compound & space group & functional & result \\
\hline
Ca2CuP2 & C2/m & r2SCAN & spectral reflectance R(λ) at 450 nm 39 %; spectral reflectance R(λ) at 550 nm 37 %; spectral reflectance R(λ) at 633 nm 34 %; spectral reflectance R(λ) at 650 nm 35 % \\
MgRuSb & P4/nmm & r2SCAN & formation energy from the elements -0.36 eV per atom \\